Computed values

Within RPBE ΔSCF on r2SCAN+rVV10 geometries, a surface Ru atom (bonded to 2 H, 6 Al and 4 Ru; 0.1 Å above the adsorbate-free surface's top heavy atom) beside reacted CoCp2 (split into C10H8Co (on Ru) and 2 × H (on Ru)) on bare RuAl(110) (coverage 1.00 per nm²) (remark: its lab check passed, but had no case like this; other products may be lower) is found to have a Ru 3d5/2 BE shift from the substrate signal of 0.17 eV.